PBEsol ΔSCF on r2SCAN+rVV10 geometries run on uncovered (110) face of tantalum, surface Ta atom (bonded to 10 Ta, and to N of the adsorbate; 0.3 Å above the adsorbate-free surface's top heavy atom; one of 4 alike) beside the adsorbed product of the step Hf(NMe2)4 → Hf(NMe2)3* + NMe2*, at a coverage of 0.81/nm² (remark: its lab check passed, but had no case like this; the product may have lower forms) finished: core-level Ta 4f7/2 binding energy (from the Fermi level, calibrated to one measured line) = 22.13 eV, core-level Ta 4f7/2 binding-energy shift (relative to the substrate's own line) = 0.57 eV
RPBE ΔSCF on r2SCAN+rVV10 geometries run on distorted, bare (100) slab of cubic TaN, surface Ta atom (bonded to 5 N, and to N of the adsorbate; 0.5 Å below the adsorbate-free surface's top heavy atom; one of 3 alike) beside intact adsorbed Hf(NMe2)4, at a coverage of 0.65/nm² (remark: its lab check passed, but had no case like this; the thin slab distorts; the surface is metastable, as it has a lower form; the slab is probably too thin, so it may be 0.4 eV off; its calibration, in a metal, may not carry over) finished: core-level Ta 4f7/2 binding energy (from the Fermi level, calibrated to one measured line) = 23.77 eV